Computed values

saddle point for the gas-phase GeCl3F + HF → GeCl2F2 + HCl protonolysis reaction, singlet pathway
functional: ωB97X-D3(BJ)
imaginary frequency magnitude: 439 cm⁻¹
q_Hirshfeld (first reactant fragment): -0.05 e

transition state of the gas-phase reaction Ru(C2H5)Cp(CO)2 + SiH(OSiH3)3 → RuH(C2H5)(CO)2 + Si(OSiH3)3(cyclo[CHCHCHCHCH]), singlet path; second reactant: a molecular model of a hydride; surface modeled: silica
functional: ωB97X-D3(BJ)
imaginary frequency magnitude: 85 cm⁻¹
d(Ru–Si) of the additional bond between the reactants: 3.16 Å
Mayer bond order (MBO) of the additional Ru–Si bond linking the reactants: 0.13
q_Hirshfeld (first reactant fragment): 0.27 e

transition state 2 along the aqueous HF2⁻ + NH4⁺ pathway cleaving Si-N in Si(NH2)F2-NHSiH3, a cluster representing silicon nitride, 3 further explicit waters, etchant at 1 mol/L, its parts already together, associative path; at this point: H transfer
functional: B3LYP-D4/C-PCM
imaginary frequency magnitude: 797 cm⁻¹

transition state for the abstraction channel leading to SiCl(CH2)(CH3)2 + NH3 in the gas-phase reaction of SiCl(CH3)3 with NH2, reaction path with 2S+1 = 2
functional: ωB97X-D3(BJ)
imaginary frequency magnitude: 1808 cm⁻¹
q_Hirshfeld (first reactant fragment): 0.04 e
net spin population on the first reactant fragment: 0.47

transition state of the gas-phase protolysis Nb((CH3)3CN)(N(CH3)2)3 + (CH3)3CNH2 → Nb((CH3)3CNH)((CH3)3CN)(N(CH3)2)2 + HN(CH3)2, singlet pathway
functional: ωB97X-D3(BJ)
imaginary frequency magnitude: 1300 cm⁻¹
q_Hirshfeld (first reactant fragment): 0.04 e

transition state of the gas-phase oxidative addition Ru(dmbd)(CO)2 + H2S → RuH(dmbd)(SH)(CO)2, singlet path; dmbd: 2,3-dimethylbutadiene
functional: ωB97X-D3(BJ)
imaginary frequency magnitude: 656 cm⁻¹
q_Hirshfeld (first reactant fragment): 0.16 e

the transition state of the gas-phase protolysis TaH2Br3 + H2 → TaH3Br2 + HBr, singlet path
functional: ωB97X-D3(BJ)
imaginary frequency magnitude: 487 cm⁻¹
q_Hirshfeld (first reactant fragment): 0.00 e

transition state of the gas-phase ligand exchange TiH(N(CH3)2)2Cl + SiH4 → TiH2(N(CH3)2)2 + SiH3Cl, reaction step 1 of 2 on the singlet potential energy surface
functional: ωB97X-D3(BJ)
imaginary frequency magnitude: 51 cm⁻¹
d(Ti–Si) of the additional bond between the reactants: 3.04 Å
Mayer bond order (MBO) of the additional Ti–Si bond linking the reactants: 0.22
q_Hirshfeld (first reactant fragment): 0.12 e

first transition state in the aqueous cleavage of the Sn-O bond of Sn(CH3)(OH)2-OSn(OH)2CH3 (a cluster model of a tin-oxo resist) by H2PO4⁻, 3 further explicit waters, etchant at 1 mol/L, a path on which the metal first binds the new group; at this point: Sn-O forms
functional: B3LYP-D4/C-PCM
imaginary frequency magnitude: 36 cm⁻¹

TS for the homogeneous vapor-phase exchange of ligands that converts WOF4 and GeH4 into WH(O)F3 and GeH3F, singlet pathway
functional: ωB97X-D3(BJ)
imaginary frequency magnitude: 277 cm⁻¹
d(W–Ge) of the additional bond between the reactants: 3.13 Å
Mayer bond order (MBO) of the additional W–Ge bond linking the reactants: 0.17
q_Hirshfeld (first reactant fragment): -0.18 e

saddle point for the gas-phase MoCl2I2 + HI → MoClI3 + HCl protonolysis reaction, triplet PES
functional: ωB97X-D3(BJ)
imaginary frequency magnitude: 198 cm⁻¹
q_Hirshfeld (first reactant fragment): 0.06 e
net spin population on the first reactant fragment: 1.91

transition state of the gas-phase ligand exchange Ru(CH3)Cp(CO)2 + Zn(C2H5)2 → Ru(C2H5)Cp(CO)2 + Zn(C2H5)(CH3), singlet pathway
functional: ωB97X-D3(BJ)
imaginary frequency magnitude: 91 cm⁻¹
d(Ru–Zn) of the additional bond between the reactants: 2.59 Å
Mayer bond order (MBO) of the additional Ru–Zn bond linking the reactants: 0.29
q_Hirshfeld (first reactant fragment): 0.10 e

transition state of the gas-phase reaction RuCp2 + Si(OH)(OSiH3)3 → RuCp(OH) + Si(OSiH3)3(cyclo[CHCHCHCHCH]), singlet path, step 1 of 2; second reactant: a molecular model of a lone silanol; surface modeled: silica
functional: ωB97X-D3(BJ)
remark: another of the model's groups binds in the highest saddle, which may lie too low
imaginary frequency magnitude: 163 cm⁻¹
q_Hirshfeld (first reactant fragment): 0.22 e

MoBr4 + SiHCl3 → Mo(SiCl3)Br3 + HBr silylation transition state in the gas phase, triplet PES
functional: ωB97X-V
imaginary frequency magnitude: 670 cm⁻¹
d(Mo–H) of the additional bond between the reactants: 1.84 Å
Mayer bond order (MBO) of the additional Mo–H bond linking the reactants: 0.30
q_Hirshfeld (first reactant fragment): -0.06 e
net spin population on the first reactant fragment: 1.98

transition state of the gas-phase ligand exchange Ti(N(CH3)2)2Cl2 + Al(CH3)3 → Ti(N(CH3)2)2(CH3)Cl + Al(CH3)2Cl, reaction step 1 of 2 on the singlet potential energy surface
functional: ωB97X-D3(BJ)
imaginary frequency magnitude: 67 cm⁻¹
q_Hirshfeld (first reactant fragment): 0.11 e

the transition state of the gas-phase protolysis MoOF4 + (CH3)2NNH2 → MoO(CH3N(CH3)NH)F3 + HF, singlet path
functional: ωB97X-D3(BJ)
imaginary frequency magnitude: 816 cm⁻¹
q_Hirshfeld (first reactant fragment): -0.42 e

TS for the homogeneous vapor-phase exchange of ligands that converts WO2Cl2 and SiH2I2 into WO2ClI and SiH2ClI, singlet pathway
functional: ωB97X-D3(BJ)
imaginary frequency magnitude: 111 cm⁻¹
q_Hirshfeld (first reactant fragment): -0.12 e

transition state of the gas-phase oxidative addition Ru(cymene) + HBr → RuH(cymene)Br, singlet path; cymene: p-cymene
functional: ωB97X-D3(BJ)
remark: spin-contaminated
imaginary frequency magnitude: 539 cm⁻¹
q_Hirshfeld (first reactant fragment): -0.12 e
absolute value of the total spin population summed over the first reactant's atoms: 0.02

the transition state of the gas-phase abstraction RhH(CO)4 + CF3 → Rh(CO)4 + CHF3, doublet path
functional: ωB97X-D3(BJ)
imaginary frequency magnitude: 49 cm⁻¹
q_Hirshfeld (first reactant fragment): -0.01 e
net spin population on the first reactant fragment: 0.12

saddle point for the gas-phase Ga(C2H5)3 + CH3SH → Ga(C2H5)2(CH3S) + C2H6 protonolysis reaction, singlet pathway
functional: ωB97X-D3(BJ)
imaginary frequency magnitude: 1244 cm⁻¹
d(Ga–H) of the additional bond between the reactants: 1.85 Å
Mayer bond order (MBO) of the additional Ga–H bond linking the reactants: 0.13
q_Hirshfeld (first reactant fragment): -0.01 e

transition state of the gas-phase ligand exchange Ti(N(CH3)2)4 + BCl3 → Ti(N(CH3)2)3Cl + BCl2N(CH3)2, singlet pathway
functional: ωB97X-D3(BJ)
imaginary frequency magnitude: 108 cm⁻¹
q_Hirshfeld (first reactant fragment): 0.21 e

the transition state of the gas-phase ligand exchange BCl3 + Si(CH3)3(N(CH3)2) → BCl2N(CH3)2 + SiCl(CH3)3, singlet path
functional: ωB97X-D3(BJ)
imaginary frequency magnitude: 158 cm⁻¹
q_Hirshfeld (first reactant fragment): -0.15 e

TS for the homogeneous vapor-phase exchange of ligands that converts GaHF2 and SiH4 into GaH2F and SiH3F, singlet pathway
functional: ωB97X-D3(BJ)
imaginary frequency magnitude: 312 cm⁻¹
d(Ga–Si) of the additional bond between the reactants: 2.80 Å
Mayer bond order (MBO) of the additional Ga–Si bond linking the reactants: 0.20
q_Hirshfeld (first reactant fragment): -0.04 e

the transition state of the gas-phase reaction CoCp(CO)2 + SiH(OSiH3)3 → CoH(CO)2 + Si(OSiH3)3(cyclo[CHCHCHCHCH]), triplet path; second reactant: a molecular model of a hydride; surface modeled: silica
functional: ωB97X-D3(BJ)
imaginary frequency magnitude: 77 cm⁻¹
d(Co–Si) of the additional bond between the reactants: 2.97 Å
Mayer bond order (MBO) of the additional Co–Si bond linking the reactants: 0.17
d(C–Si) of the additional bond between the reactants: 2.65 Å
Mayer bond order (MBO) of the additional C–Si bond linking the reactants: 0.15
q_Hirshfeld (first reactant fragment): 0.26 e

the transition state of the gas-phase protolysis SiHCl(CH3)2 + H2 → SiH2ClCH3 + CH4, singlet path
functional: ωB97X-D3(BJ)
imaginary frequency magnitude: 1276 cm⁻¹
d(Si–H) of the additional bond between the reactants: 1.63 Å
Mayer bond order (MBO) of the additional Si–H bond linking the reactants: 0.31
q_Hirshfeld (first reactant fragment): 0.03 e

TS1 structure for attack of H3PO4 on In(OH)F(H2O)-OIn(OH)2(H2O) (a molecular model of In2O3) leading to In–O cleavage in water, 3 further explicit waters, etchant at 1 mol/L, a path on which the metal first binds the new group; at this point: In-O forms
functional: B3LYP-D4/C-PCM
imaginary frequency magnitude: 73 cm⁻¹
entering group–reaction centre–leaving group angle: 81 degrees

transition state of the gas-phase reaction Ru(C2H5)Cp(CO) + Si(NH2)(OSiH3)3 → RuH(NHSi(OSiH3)3)(C2H5)Cp(CO), singlet path; second reactant: a molecular model of an amino group on oxide; surface modeled: silicon oxynitride
functional: ωB97X-D3(BJ)
imaginary frequency magnitude: 925 cm⁻¹
q_Hirshfeld (first reactant fragment): 0.25 e

TS for the homogeneous vapor-phase exchange of ligands that converts WH3Cl3 and SiH4 into WH4Cl2 and SiH3Cl, singlet pathway
functional: ωB97X-D3(BJ)
imaginary frequency magnitude: 261 cm⁻¹
d(W–Si) of the additional bond between the reactants: 3.06 Å
Mayer bond order (MBO) of the additional W–Si bond linking the reactants: 0.22
q_Hirshfeld (first reactant fragment): -0.05 e

TS2 of Hf–N bond breaking by HF(aq), Hf(OH)3–NH2 model cluster of an oxidized Hf nitride surface, 3 further explicit waters, etchant at 1 mol/L, a path on which the metal first binds the new group; at this point: Hf-N breaks
functional: B3LYP-D4/C-PCM
imaginary frequency magnitude: 197 cm⁻¹

transition state of the gas-phase ligand exchange Cu(acac)2 + Al(CH3)3 → Cu(acac)(CH3) + Al(acac)(CH3)2, doublet path; acac: acetylacetonate
functional: ωB97X-D3(BJ)
imaginary frequency magnitude: 150 cm⁻¹
d(Cu–Al) of the additional bond between the reactants: 2.68 Å
Mayer bond order (MBO) of the additional Cu–Al bond linking the reactants: 0.12
d(O–Al) of the additional bond between the reactants: 2.19 Å
Mayer bond order (MBO) of the additional O–Al bond linking the reactants: 0.31
q_Hirshfeld (first reactant fragment): 0.24 e

TS for the homogeneous vapor-phase exchange of ligands that converts In(C2H5)F2 and Zn(C2H5)2 into In(C2H5)2F and Zn(C2H5)F, singlet pathway
functional: ωB97X-D3(BJ)
imaginary frequency magnitude: 90 cm⁻¹
d(In–C) of the additional bond between the reactants: 2.70 Å
Mayer bond order (MBO) of the additional In–C bond linking the reactants: 0.19
d(F–Zn) of the additional bond between the reactants: 2.43 Å
Mayer bond order (MBO) of the additional F–Zn bond linking the reactants: 0.12
q_Hirshfeld (first reactant fragment): 0.00 e

transition state of the gas-phase silylation Ir(hfac)(CO)2 + Si2H6 → Ir(SiH3)(CO)2 + SiH3OC(CF3)(CHC(CF3)(O)), singlet path, step 1 of 2; hfac: hexafluoroacetylacetonate
functional: ωB97X-D3(BJ)
imaginary frequency magnitude: 233 cm⁻¹
d(Ir–Si) of the additional bond between the reactants: 2.87 Å
Mayer bond order (MBO) of the additional Ir–Si bond linking the reactants: 0.17
q_Hirshfeld (first reactant fragment): 0.08 e